DFT results

We ran transition-state theory on r2SCAN+rVV10 on the reaction SiHCl3(g) + H* → SiHCl2* + HCl(g) (exchange with a surface group; the two bonds swap partners) at a surface Si atom that is rebonded to a step on H-terminated Si(001)-(2×1) with rebonded SB steps (4.73 nm² cell) (remark: not checked against measurements) and found that its log10 of the rate of crossing the barrier in s⁻¹ (from the gas at 1 Torr, per free site, 400 °C) is -9.8, its log10 of the rate of crossing the barrier in s⁻¹ (from the gas at 1 Torr, per free site, 600 °C) is -6.9, its log10 of the rate of crossing the barrier in s⁻¹ (from the gas at 1 Torr, per free site, 800 °C) is -5.1, its log10 of the rate of crossing the barrier in s⁻¹ (from the gas at 1 Torr, per free site, 1000 °C) is -3.8, its log10 of the rate constant of crossing the barrier in s⁻¹ (from the adsorbed state, 400 °C) is -0.7 and its log10 of the rate constant of crossing the barrier in s⁻¹ (from the adsorbed state, 600 °C) is 2.4.
When an adlayer of atomic Ti on Si/Ti-terminated C54-TiSi2(131) (axes a < b < c) (1.11 nm² cell) is calculated with r2SCAN+rVV10//rev-vdW-DF2 (remark: not checked against measurements; lies above a mixture of thinner and denser layers in rev-vdW-DF2; may include the slab's own magnetism), the mean formation energy per adsorbate (9.0 per nm², against Ti(s)) is 0.17 eV.